* rutile germanium dioxide (space group P42/mnm, no. 136), defect pair of aluminum replacing germanium and nitrogen replacing oxygen, charge +1, spin 1/2, about C1 symmetry, nucleus: Al with 5 O at 1.76 to 1.97 Å and 1 N at 1.89 Å, part of the defect, 1.89 Å from the atom with the most spin: DFT-HSE06 (remark: this charge is never the stable one) quadrupole coupling constant CQ(²⁷Al) 6.39 MHz, nuclear quadrupole coupling asymmetry η 0.89, spin-up minus spin-down electron count in the atom's Voronoi cell 0.000 electrons, integrated s spin density inside the atomic PAW sphere -0.002 electrons, spin-up minus spin-down p occupation in the atom's PAW sphere -0.001 electrons, atomic d spin population ρd (PAW sphere) 0.001 electrons
* In-Zn-O in the amorphous phase (In:Zn at. ratio 5:1), Zn atom (neighbours O at 2.02, 2.03, 2.05, 2.08 and 2.12 Å; nearest metal Zn at 2.92 Å; 3.69 Å from the defect) at interstitial H (charge +1; as a hydroxyl; nearest metals In at 2.7 Å, Zn at 2.7 Å, In at 2.8 Å, In at 2.9 Å and In at 3.2 Å): DFT-r2SCAN (remark: such values missed their lab check; a learned potential made the glass; includes a lasting rearrangement of the glass) zinc-67 quadrupolar coupling C_Q 19.7 MHz, asymmetry parameter of the nuclear quadrupole interaction 0.27
* (101) surface of α-cristobalite SiO2 with 4.9 Q³ silanols/nm², band of the antisymmetric N-C stretch of CH3 bonded to N (the higher in wavenumber of 2 such; 2 modes per cell) at the reacting site after the step O-H* + HfCp(NMe2)3 → O-Hf(NMe2)3* + CpH, 1.6 nm² cell: rev-vdW-DF2 (remark: the product may have lower forms) mean bond length ⟨r⟩ of the stretching bonds 1.454 Å
* cubic hafnium carbide (space group Fm-3m, no. 225), platinum replacing hafnium, rich limits set by the pure elements or spontaneous vacancies, ignoring other compounds: optB86b-vdW on r2SCAN geometries (remark: not checked against measurements) dissolution energy of Pt from bulk Pt (Hf-rich) 4.41 eV, dissolution energy of Pt from bulk Pt (C-rich) 2.99 eV
* amorphous In-Ga-Zn oxide (In:Ga:Zn = 1:1:2), O atom (bonded to 1 In and 2 Ga; 2.95 Å from the defect) at an O vacancy with one H 3.4 Å away (charge -1; as H on metal; the missing O was bonded to 1 Ga and 3 Zn; the metals nearest to the vacant site are Zn at 1.5 Å, Ga at 1.6 Å, Zn at 2.8 Å, Zn at 3.3 Å and Zn at 3.4 Å): DFT-r2SCAN (remark: such values missed their lab check; a learned potential made the glass; metals trap two of the electrons, and in HSE06 such forms are almost never as stable as charge +1) ¹⁷O quadrupole coupling C_Q (eQV_zz/h) 5.84 MHz, asymmetry parameter of the nuclear quadrupole interaction 0.51
* Ga at the Ru(0001)/O-terminated α-quartz SiO2(0001) coincidence interface, most stable interstitial site, one solute atom per 0.82 nm², matched at 13:4 surface cells, rotated by 13.9°, SiO2 strained by -0.9% and -0.9%: DFT-r2SCAN (remark: not checked against measurements; an idealized interface, with no sites tried inside the SiO2) segregation energy ΔE_seg from a bulk Ru substitutional site (negative if bound) -1.14 eV
* rhodium interstitial in amorphous GeS2, charge -1, Fermi level at mid-gap, mean over cells' lowest sites: HSE06 on r2SCAN geometries (remark: not checked against measurements; a learned potential made the glass; the guest binds to a flaw of the glass in some cells) E_sol (ref. free Rh atom) -4.95 eV
* the reaction CHCCHCH(O)CCHC* → CHCCH(O)CHCCH* + C* on Rh(100): rev-vdW-DF2 d(C–C) at the saddle point for the bond being cleaved 1.65 Å, magnitude of the TS imaginary frequency with the slab atoms held fixed 206 1/cm, net charge on the adsorbate at the saddle point (Bader partitioning) -1.41 e, ΔZPE‡ (forward) -0.10 eV